Computed values

tantalum monoxide [R-3m], under 16 GPa; r2SCAN meta-GGA; density of states N(E) averaged over approximately E_F ± 0.2 eV 0.379 states/eV per atom; average band velocity magnitude at E_F 8.621 10⁵ m/s
TaCo2In [Fm-3m], in the TaRu2In lattice; DFT-LDA; density of states N(E) averaged over approximately E_F ± 0.2 eV 0.699 states/eV per atom; average band velocity magnitude at E_F 2.276 10⁵ m/s; spin polarisation near the Fermi level -12.34 %; maximum spin magnetic moment on a single atom 0.945 μ_B
MoSi2-type Ti2Pd [I4/mmm]; DFT (PBEsol); density of states N(E) averaged over approximately E_F ± 0.2 eV 0.620 states/eV per atom; average band velocity magnitude at E_F 4.239 10⁵ m/s; G_VRH 68.45 GPa; VRH-averaged elastic modulus E 179.1 GPa; c11 238.4 GPa; c12 110.9 GPa
CaAu2GaAl [I-4m2], in the CaZn2GaAl lattice; r²SCAN+SOC; density of states N(E) averaged over approximately E_F ± 0.2 eV 0.413 states/eV per atom
ScPt2In [I-4m2]; DFT-LDA; density of states N(E) averaged over approximately E_F ± 0.2 eV 0.360 states/eV per atom; average band velocity magnitude at E_F 6.003 10⁵ m/s
Au2HgGeTe4 [I-42m], uniaxial strain ε = -0.5% along [100]; AM05; density of states N(E) averaged over approximately E_F ± 0.2 eV 0.150 states/eV per atom
ordered HfAs0.5P0.5 [R3m]; DFT (PBEsol); density of states N(E) averaged over approximately E_F ± 0.2 eV 0.141 states/eV per atom; G_VRH 85.33 GPa; VRH-averaged elastic modulus E 214.1 GPa; c11 229.3 GPa; c12 84.64 GPa; c13 109.9 GPa
LiIn3 [I4/mmm]; DFT (PBEsol); density of states N(E) averaged over approximately E_F ± 0.2 eV 0.362 states/eV per atom; average band velocity magnitude at E_F 11.50 10⁵ m/s
niobium disilicide [Cmcm], +1.2% equibiaxial strain in (001); v2-sregTM; density of states N(E) averaged over approximately E_F ± 0.2 eV 0.419 states/eV per atom
rubidium hexafluorotungstate(V) [R-3], in the RbCrF6 lattice; DFT-LDA (remark: doubtful: the cells may be in different spin or electronic states, so their differences needn't come from the stated change); density of states N(E) averaged over approximately E_F ± 0.2 eV 1.857 states/eV per atom
CuInSb [Fmmm]; HSE06 hybrid DFT; density of states N(E) averaged over approximately E_F ± 0.2 eV 0.288 states/eV per atom
La3ScS4 [Cmmm], in the La3YS4 lattice; HSE06 hybrid DFT; density of states N(E) averaged over approximately E_F ± 0.2 eV 0.471 states/eV per atom
Mo2Ir [P-6m2]; DFT (PBEsol); density of states N(E) averaged over approximately E_F ± 0.2 eV 0.856 states/eV per atom
RhGeO4 [Cmmm], uniaxial strain ε = -1% along [010]; DFT-LDA; density of states N(E) averaged over approximately E_F ± 0.2 eV 0.464 states/eV per atom; strain energy 1.707 meV per atom; longitudinal stress in uniaxial tension (+) or compression (−) -5.835 GPa
TiTe2 [P63mc], +3% biaxial strain in the (0001) plane; LDA (VWN); density of states N(E) averaged over approximately E_F ± 0.2 eV 0.568 states/eV per atom
AuAg3 [P-6m2]; MS-PBEl; density of states N(E) averaged over approximately E_F ± 0.2 eV 0.290 states/eV per atom; average band velocity magnitude at E_F 12.54 10⁵ m/s